First-principles data

Task: estimate the r2SCAN with HSE06 band edges result for a Mg<sub>Ga</sub> center in wurtzite gallium(III) phosphide [P6<sub>3</sub>mc] (in the growth regime where the defect forms most readily).
Answer: defect formation energy at the valence band maximum (q = 0) 1.34 eV and defect formation energy at the valence band maximum (q = -1) 1.40 eV